| formula | space group | system | theory | remark | isotropic ⁷³Ge hyperfine coupling a [MHz] | axial ⁷³Ge hyperfine coupling b (A∥ = a + 2b) [MHz] |
|---|---|---|---|---|---|---|
| diamond-cubic germanium | - | Bi<sub>Ge</sub>–P<sub>Ge</sub>, at the measured lattice, charge +1, spin 1/2, about Cs symmetry, nucleus: Ge with 4 Ge at 2.44 to 2.45 Å, 5.95 Å from the atom with the most spin, mean of 2 alike | DD-PBE0 on HSE06 geometries | this charge is never the stable one; the isotropic part lacks core polarization | -14.5 | -0.34 |
| alpha-quartz germania | P3<sub>1</sub>21 | Hf<sub>Ge</sub> defect, charge +1, spin 1/2, about C1 symmetry, nucleus: Ge with 4 O at 1.73 to 1.76 Å, 3.59 Å from the atom with the most spin | PBEsol on HSE06 geometries | the isotropic part lacks core polarization | 1.39 | -0.06 |
| zincblende Si<sub>0.5</sub>Ge<sub>0.5</sub> | F-43m | S<sub>Si</sub> defect, an ordered alloy, charge +1, spin 1/2, about Td symmetry, nucleus: Ge with 4 Si at 2.40 Å, 7.75 Å from the atom with the most spin, mean of 12 alike | PBEsol on HSE06 geometries | the isotropic part lacks core polarization | -2.21 | -0.10 |